Simulation summary

[r2SCAN] SrTa2N4 (Cmcm): net spin moment = 0.00 Bohr magnetons per atom
[r2SCAN] Mo₂Si₃ (I4/mmm): net spin moment = 0.00 Bohr magnetons per atom
[r2SCAN] GaSn₇ (P4̄3m): net spin moment = 0.00 Bohr magnetons per atom
[r2SCAN] YScAl (Pnma) (remark: the magnetic order is undecided): net spin moment = 0.00 Bohr magnetons per atom
[HSE06] NaZr₂NbN₄ (Cmmm): net spin moment = 0.05 Bohr magnetons per atom
[r2SCAN] alpha-quartz beryllium fluoride: net spin moment = 0.00 Bohr magnetons per atom
[r2SCAN] LiNbWO6 (R3): net spin moment = 0.00 Bohr magnetons per atom
[r2SCAN] CeNiN (P4₂/mmc): net spin moment = 0.00 Bohr magnetons per atom
[r2SCAN+rVV10] CsNO2 (Amm2): net spin moment = 0.00 Bohr magnetons per atom
[r2SCAN+rVV10] NbSe₃ (niobium triselenide) (P2₁/m): net spin moment = 0.00 Bohr magnetons per atom
[rev-vdW-DF2] SnI₂Cl₆ (I4/m): net spin moment = 0.00 Bohr magnetons per atom
[r2SCAN] Co₂FeGa (Fm3̄m): net spin moment = 1.29 Bohr magnetons per atom; vs lab value: saturation moment per atom 1.29 μB (at 4.2 or 5 K)
[optB86b-vdW] TaMoSe₄ (P6̄m2): net spin moment = 0.00 Bohr magnetons per atom
[r2SCAN] TlZn₂(BO₃)Br₂ (R3): net spin moment = 0.00 Bohr magnetons per atom
[r2SCAN] K₃Au₃P₂ (R3̄m): net spin moment = 0.00 Bohr magnetons per atom
[r2SCAN] Li₈Ca₃MgF₁₆ (P4mm): net spin moment = 0.00 Bohr magnetons per atom
[r2SCAN+rVV10] Rh₂IrPt₄Cu₂ (Immm): net spin moment = 0.00 Bohr magnetons per atom
[PBEsol] K2Sn2O3 (Cm): net spin moment = 0.00 Bohr magnetons per atom
[r2SCAN+rVV10] HgInGaSe₂ (P3m1): net spin moment = 0.00 Bohr magnetons per atom
[r2SCAN] Sc₂CS (P6₃/mmc): net spin moment = 0.00 Bohr magnetons per atom
[r2SCAN+rVV10] NaLiAs₂Se₄ (Pc): net spin moment = 0.00 Bohr magnetons per atom
[r2SCAN] Fe3PtN (Pm-3m): net spin moment = 1.75 Bohr magnetons per atom; vs lab value: saturation moment per atom 1.58 μB (fcc)
[PBEsol] VCoP (Pnma): net spin moment = 0.00 Bohr magnetons per atom
[r2SCAN] PbFCl-type calcium fluorobromide: net spin moment = 0.00 Bohr magnetons per atom